Q: What does r2SCAN give for Be38Pt9HfLu2Li4 (space group Imm2)?
A: The cell volume per atom is 10.0 Å³/atom.

Q: What does HSE06 give for SnIn2BeAs2P2 (space group Fmm2)?
A: The calculated band gap is 1.19 eV.

Task: estimate the r2SCAN result for YRh(BO3)2 (space group R-3).
Answer: shear modulus G 70 GPa and modulus of elasticity 185 GPa

Q: What does r²SCAN+rVV10 give for a (010)-oriented surface of Cs7O2I3 (space group Cmmm)?
A: The surface formation energy is 0.10 J m-2.